Calculated properties

- GaB2As2Sb (Imm2, orthorhombic), +1% biaxial strain in the (100) plane, other dimensions held: DFT (PBEsol) near-Fermi-level density of states (DOS, window half-width ≈ 0.2 eV) 0.196 states/eV per atom, strain energy 2.816 meV atom⁻¹, average in-plane stress (σ_xx + σ_yy)/2 (tensile > 0) 2.502 GPa
- Sc2CoRh3Sn2 (Fmmm, orthorhombic), +3% uniaxial strain along [100]: r2SCAN+rVV10 near-Fermi-level density of states (DOS, window half-width ≈ 0.2 eV) 0.488 states/eV per atom, strain energy 4.881 meV atom⁻¹, uniaxial stress σ (positive in tension) 3.704 GPa
- Mn2FeSn (P4/mmm, tetragonal), on the lattice of Mn2FeGe: rMS-RPBEl near-Fermi-level density of states (DOS, window half-width ≈ 0.2 eV) 0.499 states/eV per atom, Fermi velocity averaged over the Fermi surface 3.060 10⁵ m/s, spin polarization near the Fermi level -6.42 %, maximum spin magnetic moment on a single atom 2.135 Bohr magnetons
- Co4Pd3Ni3 (P3m1, trigonal): r2SCAN meta-GGA near-Fermi-level density of states (DOS, window half-width ≈ 0.2 eV) 1.010 states/eV per atom, spin polarization near the Fermi level -71.53 %, maximum spin magnetic moment on a single atom 2.131 Bohr magnetons